DFT results

Crystal & Space group & Case & Method & Remark & Substitution energy [eV] \\
\hline
Ca6MoO8 & I4/mmm & In substituting for Ca, 1 in 12 & GGA-PBEsol & - & 4.3 \\
CuAu-ordered copper indium sulfide & No. 115 & substitutional Ge impurity at the In site (GeIn), substitution level 1/8 & r²SCAN+rVV10 & - & 1.8 \\
Pb1 Se2 Sn1 & No. 10 & substitutional S impurity at the Se site (SSe) (site 4 of 4), substitution level 1/16 & AM05 & doubtful: it includes the strain energy of another functional's geometry & 0.1 \\
Al3 Ga1 In1 P5 & No. 1 & substitutional Ge impurity at the Al site (GeAl) (site 2 of 3), substitution level 1/12 & LDA & doubtful: it includes the strain energy of another functional's geometry & 2.0 \\